aqueous conversion of [Cu(C4H4O4)(H2O)5] (octahedral, doublet, ligand bound by 1 carboxyl O) to [Cu(C4H4O4)(H2O)3] (square pyramidal, doublet, ligand bound by 2 carboxyl O), balanced by liquid water; ligand, in any protonation state: succinate / r²SCAN-D4/SMD//B3LYP-D4 with no outer waters (remark: not checked against measurements) / standard Gibbs energy change at 25 °C 5.6 kJ mol⁻¹
surface reaction MoI2(ads) + H(ads) → MoI(ads) + HI(ads) on Si-terminated hexagonal MoSi2(10-11) / r²SCAN+rVV10//rev-vdW-DF2 (remark: the same calculation in rev-vdW-DF2 missed its lab check; the saddle is only one stage's, and another may be higher; DFT didn't follow the whole path) / barrier height from the separately adsorbed reactants 1.72 eV
silylation channel of the gas-phase SiH2I2 + SiH4 reaction leading to SiH3SiH2I + HI / ωB97M-V//ωB97X-D3(BJ) / Eckart tunnelling factor κ at 100 °C for the highest TS 1.4 / Eckart tunnelling factor κ at 200 °C for the highest TS 1.2 / Eckart tunnelling factor κ at 300 °C for the highest TS 1.1 / Eckart tunnelling factor κ at 400 °C for the highest TS 1.1
F atom transfer from adsorbed Al(CH3)ClF to the Al-terminated RuAl(100) surface, leaving Al(CH3)Cl* / rev-vdW-DF2 (remark: this method missed its lab check) / activation energy from the adsorbed reactant 1.00 eV / transition-state energy relative to the gas-phase reactant -1.32 eV
NO precursor or reactant on an unpassivated cubic TaN (100) surface, distorted, coverage 0.65 per nm², intact / r²SCAN+rVV10 (remark: the program warned about an electronic state; the thin slab distorts; the surface is metastable, as it has a lower form; a bond of the surface opens) / Bader net charge on the adsorbed molecule or its fragments -1.32 e / change in work function on adsorption (ΔΦ) 0.40 eV / absolute Hirshfeld spin moment of the adsorbate 0.00 μ_B
amorphous-phase Ga2O3, Ga atom (bonded to 5 O; to 4 O without the defect; 2.37 Å from the defect) at interstitial H (charge -1; as a hydroxyl; nearest metals Ga at 2.4 Å, Ga at 2.4 Å, Ga at 2.5 Å, Ga at 2.8 Å and Ga at 3.2 Å) / LAK on r²SCAN geometries (remark: such values missed their lab check; a learned potential made the glass; metals trap two of the electrons, and in HSE06 such forms are almost never as stable as charge +1; includes a lasting rearrangement of the glass) / NQCC C_Q for Ga-71 19.5 MHz
polar orthorhombic ZrO2 (space group 29) with a cation-site Ge fraction of 6.25%, (111) film at 0% biaxial strain, one quasi-random Zr30Ge2O64 cell / LDA (remark: not checked against measurements) / direction-averaged clamped-strain static permittivity 25.5 / out-of-plane static dielectric constant at fixed strain 26.5 / average high-frequency dielectric constant ε_∞ 5.44 / static dielectric tensor component ε_11 at fixed strain, with 1 along the long axis a 20.5 / strain-clamped static dielectric constant ε_bb 27.5 / static dielectric tensor component ε_33 at fixed strain, with 3 along the polar axis c 28.6
am-Ta2O5 with a surface OH concentration of 4.7 per nm², surface O atom (bonded to 3 Ta; 2.8 Å below the surface's top heavy atom) / r²SCAN ΔSCF on r²SCAN+rVV10 geometries (remark: its lab check passed, but had no case like this; one small patch, and a learned potential made the glass; the surface is metastable, as it has a lower form) / O 1s ionization potential (IP, relative to vacuum, aligned to one experimental line) 535.59 eV / O 1s CLS relative to the substrate component 0.36 eV / initial-state contribution to the O 1s core-level shift relative to the substrate peak 0.22 eV / O 1s core-level shift from the substrate line (final-state part only) 0.14 eV
reaction SiHCl3(g) → 1/4 Si(s) + 3/4 SiCl4(g) + 1/2 H2(g) / RPBE//rev-vdW-DF2 (remark: not checked against measurements) / electronic reaction energy ΔE_r 0.08 eV / Gibbs free energy change at 200 °C for gaseous reactants and products each at 1 bar 0.01 eV / Gibbs free energy change at 300 °C for gaseous reactants and products each at 1 bar 0.00 eV / Gibbs free energy change at 400 °C for gaseous reactants and products each at 1 bar -0.01 eV
Ru(0001)/β-Si3N4(0001) CSL heterointerface containing S, substituting for Ru 1.2 Å from the interface plane, one solute atom per 1.58 nm², matched at 25:3 surface cells, rotated by 30°, Si3N4 strained by 2.6% and 2.6% / r²SCAN (remark: not checked against measurements; an idealized interface, with no sites tried inside the Si3N4) / segregation energy relative to a substitutional site in bulk Ru (negative = favorable segregation) -1.77 eV
gas-phase dissociation SiH3(NHMe)⁺ → SiH3 + NHMe⁺ (rearranged) / ωB97M-V//ωB97X-D3(BJ) (remark: not checked against measurements) / dissociation energy D_0 1.42 eV
perovskite BaTiO3 with 4 Zr for Ti in 8 formula units, one quasi-random cell, stress-free, space group Cc, pseudocubic axes a ≤ b ≤ c / PBEsol on r²SCAN+rVV10 geometries (remark: not checked against measurements) / avg. Zr Born effective charge (BEC, aa component) 6.44 e / average Born effective charge of Zr along the b axis 6.38 e / Born effective charge along c averaged over all Zr ions 6.38 e / avg. O Born effective charge (BEC, aa component) -2.97 e / average Born effective charge of O along the b axis -2.94 e / Born effective charge along c averaged over all O ions -2.94 e